Computed values

[r²SCAN+SOC] C16H14O7 in P-1: valence spin splitting = 0.00 meV, valence spin splitting coefficient α = 0.00 eV Å, conduction spin splitting = 0.00 meV, conduction spin splitting coefficient α = 0.00 eV Å
[r²SCAN+SOC] Mg4NF5 in C2/m: valence spin splitting = 0.00 meV, valence spin splitting coefficient α = 0.00 eV Å, conduction spin splitting = 0.00 meV, conduction spin splitting coefficient α = 0.00 eV Å